Simulation summary

- Rb₂SnF₆ (P3̄m1, trigonal): HSE06@PBE computed band gap 7.77 eV
- Pt3S2Se4 (C2/m), -0.8% biaxial strain in the (001) plane: LDA computed band gap 0.00 eV